Simulation summary

Compound  Space group  Case  Functional  Remark  Smallest-magnitude principal value of the ¹³C hyperfine tensor [MHz]  A(¹³C) principal value (second largest in magnitude) [MHz]  A(¹³C) principal value (largest in magnitude) [MHz]  Core-polarization contribution to the ¹³C isotropic hyperfine coupling constant [MHz]
4H-silicon carbide  No. 186  Au substituting for Si (AuSi), 4H polytype, charge -1, spin 1, on the hexagonal site of Si, about Cs symmetry, nucleus: C with 3 Si at 1.83 to 1.84 Å and 1 Au at 2.14 Å, 2.14 Å from the atom with the most spin, mean of 2 alike  hybrid DFT (HSE06)  the ground state is unsure  4.26  7.33  50.9  -18.9